## Cu2PbPAs (P4mm), at 2 GPa
PBE results
volume: 20.7 Å³/atom

## SnSi7 (Pm), +1% biaxial strain in the (001) plane
GFN1-xTB (tight binding) results
energy relative to the unstrained cell: 2.209 meV/atom
mean in-plane stress, positive in tension: 1.544 GPa